formula; space group; system; theory; D(E) averaged from about 0.4 eV below to about 0.4 eV above E_F [states/eV per atom]
Al₃Au₇; P6₃mc; Hg(Al) center, 1 out of 12; r²SCAN; 0.265
AuRuNb₆; Pm3̄; -; HSE; 0.587
Cu₂AuSbS₄; Fmm2; -; GGA-PBEsol; 0.315
GaNbTiC; P6₃mc; Al(Ga) center, 12.5% Al substitution; HSE; 0.244
Ni₂Ir₈V; P1̄; Cu(Ir) center (site 4 of 4), 1 out of 24; HSE; 0.674
Li3Ca3Zn5Sn; Imm2; -; SG4; 0.485
1T-TaS₂; -; -; DFT-LDA; 0.469
WTa₇C₄; Pm; -; HSE; 0.258